Computed values

r²SCAN gives the point defect Sb$_{\mathrm{Te}}$ (site 2 of 2) in RbScTe$_2$ (R3m, rhombohedral) (1 of 14 replaced) a lattice parameter along the a axis of 4.293 Å, a unit cell dimension c of 25.83 Å, a doped-site bond distance d$_{avg}$, averaged over the 3 nearest neighbours of 2.933 Å and a lattice volume change on a per-atom basis of -0.476 %.

MS1 gives the (100) surface of PdGa3 (Cmcm) (8.5 Å film) (remark: doubtful: it includes the strain energy of another functional's geometry) a γ$_{surf}$ of 0.9 J m-2.

rev-vdW-DF2 gives the point defect Hf$_{\mathrm{Zr}}$ in ZrCoSi (Pnma, orthorhombic) (1 of 8 replaced) a density of states within about 0.4 eV of the Fermi energy of 0.704 states/eV per atom.

PBEsol gives the (001) face of Ti$_2$As (Pnma, orthorhombic) (8.1 Å thick layer) a work function Φ of 4.1 eV.

r²SCAN predicts that Mo$_2$MnV$_2$Co (C2/m, monoclinic) has a mean atomic volume of 13 Å^3/atom.

B1WC gives the point defect P$_{\mathrm{S}}$ (site 3 of 8) in Mg$_2$HgZn$_5$S$_8$ (P3m1, trigonal) (1 of 24 replaced) (remark: doubtful: the run may have ended in a false, metastable or unconverged electronic or spin state) a calculated maximum gap around the Fermi energy of 1.746 eV, a total magnetization of the cell of 0.150 Bohr magnetons and a largest single-site spin moment (m$_{max}$) of 0.000 Bohr magnetons.

HSE06 predicts that NbTaMo$_7$ (Fmm2, orthorhombic) has a calculated electronic band gap of 0.0 eV.

HSE06 gives TaTi$_3$V$_6$Cu$_2$ (R3m, rhombohedral) a mean atomic volume of 14 Å^3/atom.